C5H6MnN2O6 (P21/c) was studied in r2SCAN+U+rVV10, where its nearest neighbours (O–H) equals 0.98 Å, its nearest neighbours (N–H) equals 1.02 Å, its nearest neighbours (C–H) equals 1.08 Å, its nearest neighbours (C–O) equals 1.25 Å, its nearest neighbours (N–N) equals 1.32 Å and its nearest neighbours (C–N) equals 1.34 Å.